With r2SCAN meta-GGA, we obtain for orthorhombic NiMoP2 [Pnma] an average interband ε₂ between 800 and 2500 nm of 33.
Calculations on tetragonal Ca6As2ON [P4/mmm] with r2SCAN meta-GGA yield an average interband ε₂ between 800 and 2500 nm of 5.5.
Calculations on monoclinic Au4Pd3Sc2 [C2/m] with r2SCAN meta-GGA yield an average interband ε₂ between 800 and 2500 nm of 28.
Calculations on Ba2In2Ge [C2/m] with r2SCAN meta-GGA yield an average interband ε₂ between 800 and 2500 nm of 17.